1. In vacancy close to the interface between Al₂O₃ and the In-terminated InP(001) surface, 1.2 Å into the InP from interface 1, the upper cation-terminated (001) face of InP against Al₂O₃, site bonded to 2 O + 2 P: HSE (remark: one site in one model; includes a wider rearrangement of the stack; not converged with the cell's size; this method missed its lab check) ε(+1/-1) − E_VBM, InP 1.17 eV, EC − Et (+1/-1, InP) 0.15 eV, E(+1/-1) − EV, with EV of amorphous Al₂O₃ 2.90 eV, thermodynamic transition level (+1/-1), energy below the conduction band minimum of amorphous Al₂O₃ 2.54 eV